rev-vdW-DF2 gives the step Si3H8* + Cl* → SiH3SiH2SiH2* + HCl* on NbSi2(10-12) with Si termination (remark: this method missed its lab check; a lower path, on which other bonds change too, may exist) an activation barrier from the separately adsorbed reactants of 1.94 eV.
scalar-relativistic LDA predicts that the isolated neutral Cs–Hg diatomic system (lowest electronic state found, head-on collision, by centre-of-mass energy) (remark: not checked against measurements) has a distance of closest approach (at 1 eV) of 2.664 Å, a distance of closest approach (at 3 eV) of 2.309 Å, a distance of closest approach (at 10 eV) of 1.935 Å, a distance of closest approach (at 30 eV) of 1.620 Å, a distance of closest approach (at 100 eV) of 1.304 Å and a distance of closest approach (at 300 eV) of 1.044 Å.
HSE06 on r2SCAN geometries gives an In atom (bonded to 6 O; 3.88 Å from the defect) at an O vacancy (charge 0; the missing O was bonded to 1 In and 2 Ga; nearest metals Ga at 2.0 Å, In at 2.0 Å, Ga at 2.7 Å, Ga at 3.2 Å and In at 3.5 Å) in amorphous In-Ga oxide (In:Ga = 3:1) (remark: such values missed their lab check, which had only other elements; a learned potential made the glass; the sign means little, as η is near 1) a quadrupole coupling C_Q of ¹¹⁵In of -192 MHz.
r²SCAN gives a near-interface O vacancy in a-Al2O3/β-Ga2O3(-201) (3.4 Å into the amorphous Al2O3 from interface 2, at a site bonded to 3 Al) (remark: one site in one model; shallow levels aren't counted; a nearby site is lower; a lower state of another sort isn't counted; a lower structure may be missing) a stable charge across the gap of β-Ga2O3 of 2 e.
rev-vdW-DF2//PBE0-D3(BJ) gives the gas-phase reaction Pt(acac)2 → Pt(acac) + acac (acac: acetylacetonate) (remark: not checked against measurements) a reaction enthalpy at 298 K of 466.8 kJ/mol.
ωB97X-D3(BJ) predicts that gaseous Ir(NMe2)3 (name: tris(dimethylamido)iridium) has a Ir-N distance (center to ligand) of 1.857 Å and a N-Ir-N angle of 120 degrees.
CCSD(T)//ωB97X-D3(BJ) gives the gas-phase dissociative ionization e⁻ + ScFCl2 → ScFCl⁺ + Cl + 2 e⁻ (remark: not checked against measurements) a thermochemical threshold energy at 0 K of 12.39 eV.
r2SCAN+rVV10 predicts that perovskite CaTiO3 with 2 Zr for Ti in 8 formula units (one quasi-random cell, stress-free, space group P21) (remark: not checked against measurements; functionals give different space groups) has a calculated band gap of 2.96 eV.
r²SCAN gives W (Im-3m) (in tension along [211], other stresses relaxed) a volume change (at 15% tensile strain) of 5.9 %, a volume change (at 16.2% tensile strain) of 6.2 %, a volume change (at 17.5% tensile strain) of 6.5 %, a volume change (at 18.8% tensile strain) of 6.7 % and a volume change (at 20% tensile strain) of 6.4 %.
ωB97M-V//ωB97X-D3(BJ) predicts that the electron-induced loss of a singly charged hydrogen cation from gas-phase BHI leaving neutral BI and 2 free electrons (remark: not checked against measurements) has a thermochemical threshold energy at 0 K of 16.30 eV.
ωB97M-V//r2SCAN+rVV10 predicts that (cyclopentadienyl)tris(dimethylamido)hafnium adsorbed on a full inhibitor layer of acetic acid (bound by AcOH + OH* → C2H3O2* + H2O; 3.4 per nm²) on amorphous SiO2 film surface with an areal OH density of 4.1/nm² (1.45 nm² cell) (remark: not checked against measurements; one patch of a glass that a learned potential made; the slab has a lower form) has a molecular adsorption energy (negative if bound) of -0.87 eV.
DD-RSH-CAM gives As on Zn's site in ZnTe (F-43m) a zero phonon line (hole capture at charge 0) of 1.42 eV, a relaxation energy (hole capture at charge 0) of 0.72 eV, a mean phonon energy (hole capture at charge 0) of 10 meV, a lower bound on the Huang Rhys factor (hole capture at charge 0) of 73.4, a classical barrier to nonradiative capture (hole capture at charge 0) of 0.17 eV and an emission peak if radiative (hole capture at charge 0) of 0.70 eV.
HSE06 on r2SCAN geometries gives Zn-site-doped ZnO (P63mc, [Nb]/([Nb]+[Zn]) = 6.25%, N_Nb = 2.6×10²¹ cm⁻³) (periodic array of neutral dopants, at the undoped r2SCAN lattice, no spin-orbit coupling) (remark: not checked against measurements) a magnetic moment per dopant of 2.3 μB, a magnetic moment on Nb of 1.52 μB and a magnetic moment on Nb's neighbors of 0.10 μB.
HISS gives oxygen vacancy in amorphous In–Ga–Zn–O (In:Ga:Zn = 4:1:1) (174-atom sample no. 6) (remark: a learned potential made the glass; not checked against measurements) a transition level below conduction band (+2/0, between each charge's most stable site) of -0.25 eV.
r2SCAN ΔSCF on r2SCAN+rVV10 geometries gives a C atom (bonded to 3 H and Pt) of intact adsorbed Pt(MeCp)Me3 on clean RuAl(110) (coverage 1.00 per nm²) (remark: not checked against measurements; partly dissociated, with a bond stretched by over 18%; at best metastable, as a reacted form is lower) a core-level C 1s binding-energy shift (relative to C bonded to 3 H and Pt in gaseous Pt(MeCp)Me3, after adding the adsorbate-free surface's work function) of -1.04 eV, an initial-state part of the C 1s shift (relative to C bonded to 3 H and Pt in gaseous Pt(MeCp)Me3, after adding the adsorbate-free surface's work function) of 1.04 eV and a final-state (screening) part of the C 1s shift (relative to C bonded to 3 H and Pt in gaseous Pt(MeCp)Me3, after adding the adsorbate-free surface's work function) of -2.08 eV.
PBEsol on r2SCAN+rVV10 geometries gives a perovskite (SrTiO3)_8 cell with Sc occupying 1 and Ta occupying 1 of the Ti positions (lowest arrangement found, stress-free, space group P1, pseudocubic axes a ≤ b ≤ c) (remark: this method missed its lab check; functionals give different space groups) an optical permittivity along a of 5.77, an optical permittivity along b of 5.79 and an optical permittivity along c of 5.59.
HSE06-D3//r2SCAN+rVV10 gives NO on the unpassivated (111) face of bixbyite-phase Y2O3 (coverage 0.52 per nm², intact) (remark: not checked against measurements) an adsorption energy (negative if bound) of -0.46 eV.
r²SCAN gives an In-on-Zn antisite defect (In_Zn) in IGZO (P2/m, No. 10) (Ga and Zn ordered in rows, charge +1, atom: In with 5 O at 2.05 to 2.25 Å, part of the defect) a Bader charge of In (ground state) of 1.90 e.
optB88-vdW//rev-vdW-DF2 gives CH3OH adsorbate on the silicon-terminated (111) face of TiSi2 in the C54 structure (remark: the same calculation in rev-vdW-DF2 missed its lab check on binding energies) a harmonic free energy of adsorption at 10 Pa (200 °C) of 0.70 eV, a harmonic free energy of adsorption at 10 Pa (300 °C) of 0.94 eV and a harmonic free energy of adsorption at 10 Pa (400 °C) of 1.18 eV.
ωB97X-D3(BJ) gives gaseous WF(OH)⁺ (quartet, cation of: fluoro(hydroxo)tungsten) a W-F distance of 1.812 Å, a W-O distance of 1.789 Å and a F-W-O angle of 166 degrees.
HSE06 on r2SCAN geometries gives an O atom (bonded to 2 Ga and 1 Zn; 3.36 Å from the defect) at an O vacancy (charge 0; the missing O was bonded to 1 Ga and 3 Zn; nearest metals Zn at 1.3 Å, Zn at 1.6 Å, Zn at 1.8 Å, Ga at 2.3 Å and Zn at 3.3 Å) in a-GaZnO (Ga:Zn = 1:5) (remark: such values missed their lab check; a learned potential made the glass) a quadrupole coupling C_Q of ¹⁷O of 4.21 MHz.
ωB97M-V without VV10//ωB97X-D3(BJ) gives gaseous PMe2(iPr) (name: isopropyldimethylphosphine) (remark: not checked against measurements) a mean static electronic polarizability of 13.8 Å³.
GGA-PBEsol gives RP-phase Sr3Hf2O7 ((001) film at -2% biaxial strain, space group C2/c, the ideal Ruddlesden-Popper cell's axes a ≤ b, single domain at 0 K and fixed strain) (remark: not checked against measurements) a lowest principal static permittivity of 17.3, a middle principal static permittivity of 25.8 and a highest principal static permittivity of 36.6.
CCSD(T)//ωB97X-D3(BJ) predicts that the gas-phase dissociative ionization e⁻ + GeMe(vinyl) → GeMe + C2H3⁺ + 2 e⁻ (remark: not checked against measurements) has a thermochemical threshold energy at 0 K of 11.83 eV.